CePa2O7 (R-3m)
functional: HSE06
calculated smallest direct gap: 3.00 eV
calculated band-gap energy (incl. SOC): 2.79 eV
calculated SOC-corrected minimum direct gap: 2.88 eV

BaAu11Sn (C2/m), 119Sn Mössbauer spectrum
functional: r2SCAN
Sn isomer shift δ (vs. CaSnO₃ or SnO₂): 1.77 mm/s
tin quadrupole splitting Δ: 1.14 mm/s
Vzz at the Sn nucleus: -12.9 ×10²¹ V/m²
asymmetry parameter of the electric field gradient at Sn: 0.67

KS₂Tb (R3̄m, no. 166)
functional: r²SCAN+rVV10
mean Bader atomic volume of potassium: 20.6 Å^3
mean Bader atomic volume of terbium: 16.2 Å^3
mean Bader atomic volume of sulfur: 32.9 Å^3

Co₃Ir₄Ru (P4/mmm, no. 123)
functional: r2SCAN
volume-normalised absorption cross-section of a small spherical particle in water over 400–700 nm: 7.6 μm²/μm³
volume-normalised absorption cross-section of a small spherical particle in water over 700–1350 nm: 2.0 μm²/μm³

BiInY₂ (Cmcm, no. 63)
functional: r²SCAN+rVV10
nearest-neighbour spacing d(In–In): 2.94 Å
nearest-neighbour bond length d(Y–Bi): 3.05 Å

AgCuSn (F4̄3m, no. 216)
functional: r2SCAN
calculated band-gap energy (incl. SOC): 0.00 eV

C₁₈H₁₈O (P2₁, no. 4)
functional: r²SCAN+rVV10
energy above the convex hull: 154 meV per atom
cohesive energy (E_coh): 5.04 eV per atom
mass per unit volume: 1.24 g/cm3

Fr2HgPoS (P21/m)
functional: r²SCAN+rVV10
mean Bader effective charge QB of Fr: 0.78 e
mean Bader effective charge QB of Hg: 0.09 e
mean Bader effective charge QB of Po: -0.60 e
mean Bader effective charge QB of S: -1.05 e

NaNdO₈Se₂ (I4̄m2, no. 119)
functional: r2SCAN
enthalpy of formation: -1.67 eV per atom

Au₃Ca₃Pt (C2/m, no. 12)
functional: r2SCAN
enthalpy of formation: -0.83 eV per atom

Cr3Sb(PO4)6 (P1)
functional: r²SCAN+U shifted to the HSE06 gap
n(0): 2.57
high-frequency relative permittivity: 6.58
real part of the complex refractive index at 589 nm: 1.74
birefringence Δn at long wavelengths: 0.352
double refraction for 589 nm light: 0.809
energy at which direct absorption first reaches 1 per micrometre: 1.16 eV

P₄Rb₇Zr (Pmn2₁, no. 31)
functional: r²SCAN+rVV10
Vzz at the Zr nucleus: -1.17 ×10²¹ V/m²
asymmetry parameter of the electric field gradient at Zr: 0.92
magnitude of the Zr quadrupole coupling constant: 4.99 MHz
max. NQR freq. (Zr): 1.34 MHz